Calculated properties

## zincblende GaP, missing P atom (V_P), spin-polarized, total moment 1 μB at charge state 0 and 0 μB at charge state -1
DD-r²SCAN results
remark: one charge is never the lowest (negative U)
trap level E_t − E_v (0/-): 1.11 eV
trap depth E_c − E_t (0/-): 1.24 eV

## hydroxylated α-Al₂O₃(0001) surface with 5.1 terminal and 5.1 bridging OH groups per nm², surface Al atom (bonded to 4 O, and to O of the adsorbate; 1.5 Å below the adsorbate-free surface's top heavy atom) beside intact adsorbed acetylacetone (enol), 0.73 nm⁻² coverage
r²SCAN on r²SCAN+rVV10 geometries results
remark: a bond of the surface opens
ground-state partial charge on Al from Bader analysis: 2.51 e
Bader charge on Al in the core-hole state, including the charge of the hole: 3.00 e

## unsupported (011) nanosheet comprising 8 cationic layers of orthorhombic Pca21-Hf₀.₅Zr₀.₅O₂, 3 H₂O adsorbed per side and 1 H⁺ moved to the negative side from the positive side for every 37 Å², alternately stacked Hf and Zr planes, polar direction parallel to c
r²SCAN+rVV10 results
remark: not checked against measurements
⟨M–O⟩ bond length of 2-coordinated O at the positive polar (P⁺) termination: 2.01 Å
mean QTAIM charge of O with 2 nearest-neighbour cations at the polarisation's positive face: -1.28 e

## WS₂, knocked-on tungsten atom, 2H polytype, bonded to 6 S, 150-atom cell at 0 K, r2SCAN+rVV10 lattice, recoil about 3° off [10-10] and 65° from a bonded neighbour, impact parameter 1.4 Å to the W atom 2.8 Å ahead, single trajectory at 35.7 eV recoil energy
r²SCAN molecular dynamics results
PKA displacement at t = 96.46 fs: 2.49 Å
PKA displacement at t = 144.02 fs: 2.82 Å
PKA displacement at t = 213.03 fs: 3.00 Å
PKA displacement at t = 317.05 fs: 2.83 Å
PKA displacement at t = 470.63 fs: 2.78 Å
PKA displacement at t = 707.81 fs: 2.37 Å